Computed values

| Crystal | Space group | Case | Functional | Remark | Substitution energy [eV] |
|---|---|---|---|---|---|
| In2B2AsP3 | Pm | Ge substituting for In (next to 1 As and 3 P), 1 in 8 | r²SCAN | doubtful: it includes the strain energy of another functional's geometry | 0.08 |
| AgYO$_2$ | P6$_3$/mmc, no. 194 | N substituting for O (N$_\text{O}$), 1-in-16 replacement | vdW-DF-C09 | doubtful: it includes the strain energy of another functional's geometry | 4.82 |
| W4S7Se | P3m1 | As substituting for Se, 1 in 4 | PBE+D3(BJ) | - | 1.57 |
| MoW$_2$Ge$_2$Si$_4$ | Cm, no. 8 | Ga substituting for Si (Ga$_\text{Si}$) (next to 2 Ge, 3 Mo, 3 Si and 2 W), 1-in-12 replacement | optB88-vdW | doubtful: it includes the strain energy of another functional's geometry | 0.29 |
| Cu$_2$S | I4$_1$/amd, no. 141 | P substituting for S (P$_\text{S}$), biaxial ε$_∥$ = +0.75% on (001), doping level 1/8 | GGA-PBE | doubtful: it includes the strain energy of another functional's geometry | 0.68 |
| GeSb$_2$Te$_4$ | R3m, no. 160 | Se substituting for Te (Se$_\text{Te}$) (next to 3 Sb), 1-in-16 replacement | LAK | doubtful: it includes the strain energy of another functional's geometry | -0.12 |
| Ge$_7$Si | R3, no. 146 | B substituting for Si (B$_\text{Si}$), 1-in-4 replacement | PET-OMAD-S (machine-learned potential) | - | 0.69 |
| chalcopyrite ZnGeP$_2$ | - | Sn substituting for P (Sn$_\text{P}$), 1-in-16 replacement | revPBE | doubtful: it includes the strain energy of another functional's geometry | 1.60 |